We ran PET-OMat-S (machine-learned potential) on Nb11Mo in Cmmm (remark: without LO-TO splitting) and found that its highest Γ-point phonon frequency is 227 1/cm.